DFT results

Within WC, Ru2CaSb2 in I4/mmm, no. 139 is found to have a mean atomic volume of 21.8 Å³/atom.